Formula  Symmetry  System  Theory  Remark  ¹⁷O principal hyperfine coupling constant (smallest in magnitude) [MHz]  ¹⁷O HFC principal value Aii (second largest in magnitude) [MHz]  Largest-magnitude principal value of the ¹⁷O hyperfine tensor [MHz]  Core-polarization contribution to the ¹⁷O isotropic hyperfine coupling constant [MHz]
m-HfO₂  -  boron at an interstitial site (Bᵢ), charge 0, spin 1/2, about C1 symmetry, nucleus: O with 3 Hf at 2.01 to 2.11 Å, 2.63 Å from the atom with the most spin  HSE06  this charge is never the stable one  -10.2  -10.4  -19.8  2.30
theta-Al₂O₃  C2/m  fluorine atom occupying an oxygen lattice site (FO), charge 0, spin 1/2, on the O site with 3 Al at a mean 1.79 Å, about Cs symmetry, nucleus: O with 4 Al at 1.80 to 1.99 Å, 1.8 Å from the atom with the most spin, mean of 2 alike  HSE06  this charge is never the stable one  -58.3  -58.6  -76.9  3.71